[HSE03] (100)-oriented Al₂AsGaSb₂ surface (Imm2), 6.4 Å film: ionization potential = 5.3 eV
[GGA-PBEsol] As₂Ga₄PSb (Cm): calculated band gap = 0.0 eV
[DFT-LDA] Mo₂NbS₃Se₅W (Pm): calculated band gap = 0.0 eV
[GGA-PBEsol] Al2NP (P3m1), neutral N-on-P antisite, 72-atom cell: calculated gap between filled and empty levels = 0.000 eV